First-principles data

PET-MAD-S 1.6+D3(BJ) (machine-learned potential) gives AgF$_4$Sb [P4/mmm, tetragonal] a volume per atom of 14 A^3/atom. PET-MAD-S 1.6 (machine-learned potential) gives KP$_6$Rb [I422, tetragonal] a volume per atom of 33 A^3/atom. r2SCAN gives C$_3$Ti$_2$V$_2$ [R$\bar{3}$m, rhombohedral] a volume per atom of 11 A^3/atom. PBEsol gives AgCuF$_6$ [P312, trigonal] a volume per atom of 12 A^3/atom.